Calculated properties

When L12 CrNi₃ is calculated with r2SCAN, the ρ is 8.62 g/cm^3, the formation energy ΔEcp relative to the most competing phases is 22 meV atom⁻¹, the crystal binding energy relative to isolated atoms is 4.34 eV/atom and the Fermi-level density of states is 1.03 per eV per atom.
When PbSb2O6-type O₆Sb₂Sr is calculated with r2SCAN+rVV10, the ρ is 5.49 g/cm^3, the formation energy ΔEcp relative to the most competing phases is -86 meV atom⁻¹ and the crystal binding energy relative to isolated atoms is 4.87 eV/atom.